A neutral O vacancy in LiNiOS in P3m1 (36-atom cell) was studied in DFT-PBE, where its density of electronic states g(E) within roughly 0.4 eV on either side of the Fermi level equals 0.430 states/eV per atom, its spin polarization ratio near the Fermi energy equals 30.78 %, its total spin moment per cell equals 6.745 μ_B and its highest spin magnetic moment among all atomic sites equals 0.762 μ_B.
Within SCAN, Sn4GeCSi10 in Pm is found to have a density of electronic states g(E) within roughly 0.4 eV on either side of the Fermi level of 0.057 states/eV per atom.
A neutral titanium-on-platinum antisite defect in B19 TiPt (32-atom supercell) was studied in DFT-PBE, where its density of electronic states g(E) within roughly 0.4 eV on either side of the Fermi level equals 1.050 states/eV per atom.
A neutral selenium-on-sulfur antisite defect in Cd2SSe in R-3m (28-atom supercell) was studied in PBE+D3, where its density of electronic states g(E) within roughly 0.4 eV on either side of the Fermi level equals 0.119 states/eV per atom.
PbFCl-type SmOCl was studied in DFT-PBEsol (remark: doubtful), where its density of electronic states g(E) within roughly 0.4 eV on either side of the Fermi level equals 2.030 states/eV per atom and its spin polarization ratio near the Fermi energy equals 100 %.
Within DFT-PBE, diamond-cubic Ge in Fd-3m is found to have a density of electronic states g(E) within roughly 0.4 eV on either side of the Fermi level of 0.033 states/eV per atom.
Within DFT-r2SCAN, neutral interstitial boron in MoB4 in Immm (25-atom supercell) is found to have a density of electronic states g(E) within roughly 0.4 eV on either side of the Fermi level of 0.144 states/eV per atom.
Within vdW-DF-C09, the neutral fluorine interstitial in PtSeTe in P3m1 (27-atom supercell) is found to have a density of electronic states g(E) within roughly 0.4 eV on either side of the Fermi level of 0.294 states/eV per atom.